Simulation summary

pyrochlore neodymium iridate, species: O2 / DFT-r2SCAN / average O2 desorption energy for complete release 6.06 eV per molecule / theoretical gravimetric O2 release capacity 14.3 %
dipotassium dimolybdate (K2Mo2O7) in #12 / DFT-r2SCAN / bulk modulus 22 GPa
Nd18K2Te21 in #147 / r2SCAN+rVV10 / calculated density 6.60 g/cm³ / energy relative to the most stable decomposition products 6 meV/atom / Fermi-level density of states 0.45 per eV per atom
Ru7U4Ge6 in #229 / DFT-r2SCAN / cell volume per atom 17.1 Å3/atom
ZnTa3N in #63, (130) facet / DFT-r2SCAN (remark: on (130), next to Ta) / energy barrier for H2O dissociation from the molecularly adsorbed state (r²SCAN) 0.33 eV / adsorption energy ΔE_ads of H2O dissociated into neighboring fragments, calculated with r2SCAN -2.38 eV / transition-state energy E_TS for dissociative adsorption of H2O (r²SCAN) -0.48 eV
CaGeN2 in I-42d / DFT-r2SCAN (remark: no self-trapped carrier was found) / self-trapping energy for holes 0.00 eV
Ir17Ru10 in #216 / DFT-r2SCAN / calculated density 18.85 g/cm³ / energy relative to the most stable decomposition products 31 meV/atom / E_coh per atom 6.83 eV per atom / Fermi-level density of states 0.98 per eV per atom
Rb3As2Cl9 in #194 / DFT-r2SCAN / calculated bandgap energy 3.05 eV